Simulation summary

| formula | space group | functional | result |
|---|---|---|---|
| La4Rh3Ga | Pmm2 | r2SCAN meta-GGA | nearest-neighbour bond length d(Rh–Ga) 2.63 Å; nearest-neighbour bond length d(La–Rh) 2.76 Å |
| Sc3AsSe2 | C2/m | r2SCAN meta-GGA | nearest-neighbour bond length d(Sc–As) 2.66 Å; nearest-neighbour bond length d(Sc–Se) 2.72 Å |
| Cu2NiS3 | Imm2 | r2SCAN meta-GGA | nearest-neighbour bond length d(Ni–S) 2.17 Å; nearest-neighbour bond length d(Cu–S) 2.24 Å |
| BePH | C2/m | r²SCAN+rVV10 | nearest-neighbour bond length d(P–H) 1.41 Å; nearest-neighbour bond length d(Be–P) 2.17 Å |
| NaEuAs2O7 | C2 | r2SCAN meta-GGA | nearest-neighbour bond length d(As–O) 1.66 Å; nearest-neighbour bond length d(Eu–O) 2.26 Å; nearest-neighbour bond length d(Na–O) 2.38 Å |
| NaCeSn2Cl8 | P-1 | r²SCAN+U | nearest-neighbour bond length d(Sn–Cl) 2.56 Å; nearest-neighbour bond length d(Ce–Cl) 2.77 Å; nearest-neighbour bond length d(Na–Cl) 2.85 Å |
| Cd(VO)2(PO4)2 | P21/c | r²SCAN+U | nearest-neighbour bond length d(P–O) 1.52 Å; nearest-neighbour bond length d(V–O) 1.61 Å; nearest-neighbour bond length d(Cd–O) 2.22 Å |
| ordered Ba0.5Sr0.25Ca0.25 | Pmmm | r2SCAN meta-GGA | nearest-neighbour spacing d(Ba–Ba) 4.17 Å; nearest-neighbour bond length d(Sr–Ca) 4.17 Å |